Computed values

| Crystal | Space group | Case | Functional | Remark | Mean bond length between the Zn site and its 6 nearest neighbours [Å] |
|---|---|---|---|---|---|
| ZnPb5Se6 | C2/m, #12 | - | HSE06 | - | 2.786 |
| ZnPb2I6 | C2/m | - | r2SCAN+rVV10 | - | 2.906 |
| MgPbCdZnTe4 | P2/m | - | r2SCAN | - | 3.049 |
| ordered ZnS0.4Se0.2Te0.4 | C2/m, #12 | - | r2SCAN | - | 2.734 |
| ZnSr2BaTe4 | P2/m, #10 | - | r2SCAN | - | 3.198 |
| ordered Zn2SnTe0.5Se2.5 | C2/m, #12 | - | r2SCAN | - | 2.748 |
| ordered ZnS0.5Se0.25Te0.25 | Cm, #8 | - | PBEsol | - | 2.867 |
| K3MgZnBiO6 | C2 | - | HSE06 | - | 2.198 |
| ZnPbBr2I2 | C2/m, #12 | - | r2SCAN+D3(BJ) | - | 2.800 |
| ZnPb2SeS2 | C2/c, #15 | - | PBEsol | - | 2.681 |
| wolframite-type zinc molybdate | - | - | r2SCAN | - | 2.106 |
| ZnSbAs | P3m1 | on the lattice of HgSbAs | r2SCAN | doubtful | 3.169 |